Computed values

Cd₂Na₂O₆Te in C2/m, No. 12 by r2SCAN => DOS effective mass m_d* of the conduction band 0.36 m0, N_c at room temperature 5.5e+18 cm^-3, energy separation to the next conduction band 3.54 eV, hole effective mass m_h* 8.4 m0, hole DOS effective mass 12 m0, effective valence band density of states (300 K) 1e+21 cm^-3
As₂FeO₆ in C2/m, No. 12 by r2SCAN+U => DOS effective mass m_d* of the conduction band 0.36 m0, N_c at room temperature 5.5e+18 cm^-3, energy difference from the first conduction band to the next with the same spin 1.25 eV, hole effective mass m_h* 12 m0, hole DOS effective mass 10 m0, effective valence band density of states (300 K) 8.5e+20 cm^-3